Q: What does r2SCAN+rVV10 give for Y5PTe4 (I4/mmm)?
A: The unscreened plasma energy of free electrons is 3.75 eV, the least unscreened plasma energy over polarisations is 1.47 eV, the lowest plasmon is 1.89 eV, the width of clear window above plasmon is 0.00 eV, the sunlight absorbed by an opaque piece is 56 % and the daylight through a 10 nm film is 61 %.

Q: What does DFT (r2SCAN) give for Ba2ZnGa4Al3 (P-4m2)?
A: The unscreened plasma energy of free electrons is 3.93 eV, the least unscreened plasma energy over polarisations is 2.83 eV, the lowest plasmon is 11.94 eV, the sunlight absorbed by an opaque piece is 40 %, the daylight through a 10 nm film is 17 % and the width of hyperbolic range is 0.00 eV.

Q: What does DFT (r2SCAN) give for BaIn4Ga3 (P4/mmm)?
A: The unscreened plasma energy of free electrons is 5.02 eV, the least unscreened plasma energy over polarisations is 2.84 eV, the lowest plasmon is 11.31 eV, the plasmonic quality −ε1/ε2 at 633 nm is 0.14, the sunlight absorbed by an opaque piece is 32 % and the daylight through a 10 nm film is 15 %.

Q: What does DFT (r2SCAN) give for BaPt2Si2 (Fddd)?
A: The unscreened plasma energy of free electrons is 3.81 eV, the least unscreened plasma energy over polarisations is 3.28 eV, the lowest plasmon is 12.27 eV, the plasmonic quality −ε1/ε2 at 633 nm is 0.42, the sunlight absorbed by an opaque piece is 40 % and the daylight through a 10 nm film is 39 %.

Q: What does DFT (r2SCAN) give for Ni2PdPt (P4/mmm)?
A: The unscreened plasma energy of free electrons is 6.85 eV, the least unscreened plasma energy over polarisations is 6.72 eV, the plasmonic quality −ε1/ε2 at 633 nm is 0.77, the sunlight absorbed by an opaque piece is 26 %, the daylight through a 10 nm film is 21 % and the width of hyperbolic range is 0.00 eV.

Q: What does DFT (r2SCAN) give for Ni2ZnGa2 (P-3m1)?
A: The unscreened plasma energy of free electrons is 6.15 eV, the least unscreened plasma energy over polarisations is 5.69 eV, the lowest plasmon is 14.58 eV, the plasmonic quality −ε1/ε2 at 633 nm is 0.17, the sunlight absorbed by an opaque piece is 41 % and the daylight through a 10 nm film is 37 %.

Task: estimate the DFT (r2SCAN) result for RhSi4As4 (P1).
Answer: unscreened plasma energy of free electrons 3.05 eV, least unscreened plasma energy over polarisations 2.62 eV, lowest plasmon 18.69 eV, sunlight absorbed by an opaque piece 60 %, daylight through a 10 nm film 38 % and width of hyperbolic range 0.00 eV

Task: estimate the DFT (r2SCAN) result for Mg3Pd2Au2 (C2/m).
Answer: unscreened plasma energy of free electrons 6.68 eV, least unscreened plasma energy over polarisations 6.59 eV, plasmonic quality −ε1/ε2 at 633 nm 1.1, sunlight absorbed by an opaque piece 27 %, daylight through a 10 nm film 38 % and width of hyperbolic range 0.00 eV

Q: What does DFT (r2SCAN) give for Sr2Pd2Ag3 (C2/m)?
A: The unscreened plasma energy of free electrons is 4.05 eV, the least unscreened plasma energy over polarisations is 3.64 eV, the lowest plasmon is 8.26 eV, the plasmonic quality −ε1/ε2 at 633 nm is 0.34, the sunlight absorbed by an opaque piece is 42 % and the daylight through a 10 nm film is 43 %.

Q: What does DFT (r2SCAN) give for YMg5Pd2 (Immm)?
A: The unscreened plasma energy of free electrons is 5.40 eV, the least unscreened plasma energy over polarisations is 5.09 eV, the lowest plasmon is 10.28 eV, the plasmonic quality −ε1/ε2 at 633 nm is 1.5, the sunlight absorbed by an opaque piece is 23 % and the daylight through a 10 nm film is 38 %.

Q: What does DFT (r2SCAN) give for Ca6Ga5 (Immm)?
A: The unscreened plasma energy of free electrons is 3.35 eV, the least unscreened plasma energy over polarisations is 2.93 eV, the lowest plasmon is 11.22 eV, the plasmonic quality −ε1/ε2 at 633 nm is 0.84, the sunlight absorbed by an opaque piece is 35 % and the daylight through a 10 nm film is 42 %.

Task: estimate the DFT (r2SCAN) result for Hf4SiC2P (P-6m2).
Answer: unscreened plasma energy of free electrons 3.38 eV, least unscreened plasma energy over polarisations 1.98 eV, lowest plasmon 20.19 eV, plasmonic quality −ε1/ε2 at 633 nm 0.15, sunlight absorbed by an opaque piece 47 % and daylight through a 10 nm film 28 %